DFT results

cubic BaCd intermetallic (Pm-3m); RPBE + Boltzmann transport with electron-phonon scattering (remark: the same calculation in r2SCAN missed its lab check on Hall coefficients for a constant mean free path); ordinary weak-field Hall coefficient at 295 K (negative if electron-like): 2.03 ×10⁻¹⁰ m³/C; phonon-limited Hall mobility at 295 K: 8.0 cm²/(V s)
B19 MoRh (Pmma), axes b < a < c; RPBE + Boltzmann transport with electron-phonon scattering (remark: the same calculation in r2SCAN missed its lab check on Hall coefficients for a constant mean free path; the lattice has imaginary phonons at 295 K in one or more functionals); ordinary weak-field Hall coefficient at 295 K (negative if electron-like) (field along a): 2.42 ×10⁻¹⁰ m³/C; ordinary weak-field Hall coefficient at 295 K (negative if electron-like) (field along b): 3.52 ×10⁻¹⁰ m³/C; ordinary weak-field Hall coefficient at 295 K (negative if electron-like) (field along c): 1.68 ×10⁻¹⁰ m³/C; ordinary weak-field Hall coefficient at 295 K (negative if electron-like) (averaged over directions): 2.54 ×10⁻¹⁰ m³/C; phonon-limited Hall mobility at 295 K (from the means over directions): 19 cm²/(V s)
K3Au5Tl (Imma), r2SCAN structure, axes a < c < b; r2SCAN+SOC + Boltzmann transport with a constant mean free path (remark: the same calculation in r2SCAN missed its lab check); ordinary weak-field Hall coefficient at 295 K (negative if electron-like) (field along a): -23.9 ×10⁻¹⁰ m³/C; ordinary weak-field Hall coefficient at 295 K (negative if electron-like) (field along b): -15.2 ×10⁻¹⁰ m³/C; ordinary weak-field Hall coefficient at 295 K (negative if electron-like) (field along c): -7.53 ×10⁻¹⁰ m³/C; ordinary weak-field Hall coefficient at 295 K (negative if electron-like) (averaged over directions): -15.5 ×10⁻¹⁰ m³/C
cubic yttrium lead carbide Y3PbC (Pm-3m), r2SCAN-relaxed structure; HSE06 + Boltzmann transport with a constant relaxation time (remark: the same calculation in r2SCAN missed its lab check on Hall coefficients for a constant mean free path); ordinary weak-field Hall coefficient at 295 K (negative if electron-like): -9.64 ×10⁻¹⁰ m³/C